| Formula | System | Method | Remark | Result |
|---|---|---|---|---|
| wurtzite Al0.75Sc0.25N with B on 8.33% of the cation sites | (0001) film at -3% biaxial strain, one quasi-random Al32Sc12B4N48 cell, single domain | DFT (PBEsol) | not checked against measurements | piezoelectric coefficient e33 1.60 C/m2; piezoelectric coefficient e31 -0.63 C/m2; piezoelectric coefficient e15 -0.54 C/m2; e31,f -1.31 C/m2 |
| wurtzite-structure AlN with 33.3% of its cation sites occupied by La | (0001) film, +3% biaxial strain, one Al₃₂La₁₆N₄₈ SQS, single-domain | DFT (PBEsol) | not checked against measurements | piezoelectric coefficient e33 1.59 C/m2; piezoelectric coefficient e31 -0.70 C/m2; piezoelectric coefficient e15 -0.58 C/m2; e31,f -1.43 C/m2 |
| Ge-doped polar orthorhombic (Pca2_1) ZrO₂ with Ge on 3.12% of the cation sites and uncompensated vacancies on 3.12% of the O sites | zero stress, single Zr₃₁GeO₆₂ SQS, single domain, axis 1 ∥ long axis, axis 3 ∥ P (fluorite reference) | r²SCAN+rVV10 | not checked against measurements | piezoelectric coefficient e33 -1.66 C/m2; piezoelectric coefficient e31 -1.61 C/m2; piezoelectric coefficient e32 -2.04 C/m2; piezoelectric coefficient e15 -0.23 C/m2; piezoelectric coefficient e24 0.70 C/m2 |
| polar orthorhombic (Pca21) ZrO2 with La on 6.25% of the cation sites, compensating vacancies on 1.56% of the O sites and uncompensated vacancies on 3.12% of the O sites | stress-free, one quasi-random Zr30La2O61 cell, single domain, axis 1 the long one and 3 along the polarization as counted from fluorite | DFT (r2SCAN) | not checked against measurements; the gap is narrow, which makes responses unsure | piezoelectric coefficient e33 -1.64 C/m2; piezoelectric coefficient e31 -1.63 C/m2; piezoelectric coefficient e32 -1.82 C/m2; piezoelectric coefficient e15 -0.26 C/m2; piezoelectric coefficient e24 0.60 C/m2 |
| wurtzite-structure AlN with 16.7% of its cation sites occupied by Yb | zero stress, one Al₄₀Yb₈N₄₈ special quasirandom structure (SQS), single-domain | DFT (PBEsol) | not checked against measurements | piezoelectric coefficient e33 1.94 C/m2; piezoelectric coefficient e31 -0.74 C/m2; piezoelectric coefficient e15 -0.35 C/m2; e31,f -1.62 C/m2 |
| Ti-substituted Pca2₁ ZrO₂, 6.25% of cation sites | (111)-oriented film, ε = 0% (biaxial), one Zr₃₀Ti₂O₆₄ special quasirandom structure, monodomain, x1 along the long cell axis, x3 along P referenced to fluorite | DFT (PBEsol) | not checked against measurements | piezoelectric coefficient e33 -1.99 C/m2; piezoelectric coefficient e31 -2.53 C/m2; piezoelectric coefficient e32 -2.34 C/m2; piezoelectric coefficient e15 -0.47 C/m2; piezoelectric coefficient e24 0.73 C/m2 |
| wurtzite-structure Zn₀.₆₇Mg₀.₃₃O with 8.33% of its cation sites occupied by Be | zero stress, one Zn₂₈Mg₁₆Be₄O₄₈ special quasirandom structure (SQS), single-domain | DFT (r2SCAN) | not checked against measurements | piezoelectric coefficient e33 1.41 C/m2; piezoelectric coefficient e31 -0.61 C/m2; piezoelectric coefficient e15 -0.42 C/m2; e31,f -1.35 C/m2 |
| polar orthorhombic (Pca21) ZrO₂ with Ca on 3.12% of the cation sites and compensating vacancies on 1.56% of the O sites | (111)-oriented film, ε = -1% (biaxial), one Zr₃₁CaO₆₃ special quasirandom structure, monodomain, x1 along the long cell axis, x3 along P referenced to fluorite | DFT (LDA) | not checked against measurements | piezoelectric coefficient e33 -1.92 C/m2; piezoelectric coefficient e31 -0.72 C/m2; piezoelectric coefficient e32 -1.79 C/m2; piezoelectric coefficient e15 -0.08 C/m2; piezoelectric coefficient e24 0.74 C/m2 |